Calculated properties

| Crystal | Symmetry | Case | Method | Remark | Work function [eV] |
|---|---|---|---|---|---|
| FeB-type ZrSi(100) surface | - | thickness t = 3.5 Å | r2SCAN | - | 2.91 |
| OsSe$_{2}$(010) surface | #58 | thickness t = 14.9 Å | PBEsol | - | 4.95 |
| NbWMo$_{2}$(010) surface | #35 | thickness t = 4.5 Å | PBE | - | 4.47 |
| TaWS$_{2}$Se$_{2}$ | #8 | atomically thin sheet, 2-layer-thick film | LDA | doubtful | 5.99 |
| TiNbSi$_{4}$(100) surface | #51 | thickness t = 3.6 Å | PBEsol | - | 4.43 |
| TiTaAl$_{4}$(010) surface | #38 | thickness t = 3.9 Å | PBE | - | 4.17 |
| oP10-FeB$_{4}$(010) surface | - | thickness t = 7.9 Å | r2SCAN+rVV10 | doubtful | 5.89 |
| RuRhAl$_{2}$ | - | film, in (110) orientation,, about 10 Å thick, with silicon in place of the outermost aluminum | PBEsol | - | 5.01 |